First-principles data

Compound; Space group; Method; Result
Cd8Hg22GdLiS32; P-42m, no. 111; r²SCAN+rVV10; "ρ 6.64 g/cc; decomposition energy (negative if stable) 53 meV atom⁻¹; E_coh 2.49 eV/atom"
LaLuSe3; P21/m; r²SCAN+rVV10; "ρ 6.82 g/cc; decomposition energy (negative if stable) 8 meV atom⁻¹; E_coh 5.61 eV/atom"
MgSnS2; Pnma; r2SCAN; "ρ 3.52 g/cc; decomposition energy (negative if stable) 53 meV atom⁻¹; E_coh 3.75 eV/atom"
Zn7Ru8NiSb8; Fm-3m, no. 225; r²SCAN+rVV10; "ρ 9.12 g/cc; decomposition energy (negative if stable) 38 meV atom⁻¹; E_coh 4.05 eV/atom; D(E_F) 0.33 per eV per atom"